Calculated properties

compound, space group, method, result
SnTe5, C2/m, r2SCAN+rVV10, (ρλ)_max (worst transport axis) 92.5 ×10⁻¹⁶ Ω m²
Cu1 Sc3 Zn3, "Imm2, No. 44", r²SCAN, (ρλ)_max (worst transport axis) 37.7 ×10⁻¹⁶ Ω m²; degree of spin polarization of the current 13 %
As1 La1 Pd1, "P6_3/mmc, No. 194", r²SCAN, (ρλ)_max (worst transport axis) 409 ×10⁻¹⁶ Ω m²
Al1 Co2 Sc1, "P4/mmm, No. 123", r²SCAN, (ρλ)_max (worst transport axis) 17.9 ×10⁻¹⁶ Ω m²
Ag5 La6 Y1, "Cmmm, No. 65", r²SCAN, (ρλ)_max (worst transport axis) 30.3 ×10⁻¹⁶ Ω m²
La2 Pd1 Rh4 Sn3, "P-4m2, No. 115", r²SCAN, (ρλ)_max (worst transport axis) 52.3 ×10⁻¹⁶ Ω m²
As1 La1 Rh2 Sn1, "P4/nmm, No. 129", r²SCAN, (ρλ)_max (worst transport axis) 32.4 ×10⁻¹⁶ Ω m²
Er3 P4 Pd7, "C2/m, No. 12", r²SCAN, (ρλ)_max (worst transport axis) 36.4 ×10⁻¹⁶ Ω m²
P1 S1 Y2, "P4/mmm, No. 123", r²SCAN, (ρλ)_max (worst transport axis) 17.4 ×10⁻¹⁶ Ω m²
Cu1 Ge2 Zr1, "P4/nmm, No. 129", r²SCAN, (ρλ)_max (worst transport axis) 22.1 ×10⁻¹⁶ Ω m²
As1 Au1 Ba1 Sn2, "Cmcm, No. 63", r2SCAN+rVV10, (ρλ)_max (worst transport axis) 37.8 ×10⁻¹⁶ Ω m²
AgAu5Al2, Immm, r²SCAN, (ρλ)_max (worst transport axis) 12.2 ×10⁻¹⁶ Ω m²